| crystal | space group | system | method | result | experiment |
|---|---|---|---|---|---|
| Ta2MnCo3 | P63/mmc | - | r2SCAN+rVV10 | density ρ 12.81 g/cc; ΔE vs. competing phases 124 meV per atom; atomisation energy per atom 5.99 eV/atom; DOS at EF 1.16 per eV per atom | - |
| Hf2Te | P-3m1, trigonal | - | r2SCAN+D4 | modulus of elasticity in shear 42 GPa; E 112 GPa | - |
| AgFeO4Se | Imma, orthorhombic | - | r2SCAN+U+rVV10 | calculated bandgap energy 0.87 eV | - |
| CaO12Sn3Ta2 | C2/c, monoclinic | - | r2SCAN+rVV10 | ΔEf -2.59 eV/atom | - |
| Nb4Mn8Sn3Ge | Pm-3m | - | r²SCAN | ΔEf -0.12 eV/atom | - |
| CaMgBe4P4 | P-3m1 | - | AFQMC on cohesion (with the RPA's size correction) | auxiliary-field QMC cohesive energy E_coh 3.90 eV/atom; correlation fraction of the cohesive energy (E_coh^corr/E_coh) 37 % | - |
| tungsten dioxide (WO2) | Pbcn, orthorhombic | - | r2SCAN+U | magnetic moment per atom 0.00 μB per atom | - |
| C4NbTi3 | Cmmm, orthorhombic | - | r²SCAN | cell volume per atom 10.4 A^3/atom | - |
| magnesium sulfide (MgS) | P63/m, hexagonal | - | DD-RSH-CAM | calculated excess of the smallest direct bandgap over the fundamental bandgap at the DD-RSH-CAM level 0.02 eV | - |
| In2NiTe4 | P-3m1, trigonal | - | r²SCAN | largest atomic magnetic moment 1.20 μ_B; spontaneous magnetization 0.00 T; energy of the lowest non-ferromagnetic order relative to the ferromagnetic state -95 meV per magnetic atom | - |
| Mg2Mn2SbSn | P4mm, tetragonal | - | r²SCAN | modulus of elasticity in shear 32 GPa; E 81 GPa | - |
| O5PtSn3 | Pc, monoclinic | - | r2SCAN+rVV10 | density ρ 8.08 g/cc; ΔE vs. competing phases 716 meV per atom; atomisation energy per atom 4.41 eV/atom; DOS at EF 0.07 per eV per atom | - |
| CrF6Mg | R-3, rhombohedral | - | r2SCAN+U | ΔEf -3.11 eV/atom | - |
| Ba2Sr3O5 | P-3m1 | - | r²SCAN | density ρ 5.56 g/cc; ΔE vs. competing phases 13 meV per atom; atomisation energy per atom 5.24 eV/atom | - |
| N6ScTa3 | Ibca, orthorhombic | - | r²SCAN | magnetic moment per atom 0.00 μB per atom | - |
| Nb5B3 | I4/mcm | - | r²SCAN | magnetic moment per atom 0.00 μB per atom | - |
| Ca2RhSi | Pmc21, orthorhombic | - | r²SCAN | density ρ 3.65 g/cc; ΔE vs. competing phases 65 meV per atom; atomisation energy per atom 4.21 eV/atom; DOS at EF 0.52 per eV per atom | - |
| O12OsTb6 | R-3, rhombohedral | - | r²SCAN | ΔEf -3.35 eV/atom | - |
| Li4Nb2Ni3O16Pb3 | C2/m, monoclinic | - | r2SCAN+U | ΔEf -1.85 eV/atom | - |
| AlMoO4 | Cmmm, orthorhombic | - | r²SCAN | calculated bandgap energy 0.39 eV | - |
| BaBiCs | F-43m, cubic | - | r2SCAN+rVV10 | magnetic moment per atom 0.00 μB per atom | - |
| delafossite copper aluminum oxide | R-3m, rhombohedral | no spin | HSE | calculated minimum direct energy gap 4.00 eV; density ρ 5.11 g/cc | CuAlO2 (rhombohedral, R-3m): density = 5.104 g/cm³ (X-ray) |
| Au3Mn2 | I4/mmm, tetragonal | - | r2SCAN+rVV10 | cell volume per atom 16.4 A^3/atom | - |
| O3Rh4 | R32, rhombohedral | no spin | r²SCAN | cell volume per atom 11.7 A^3/atom | - |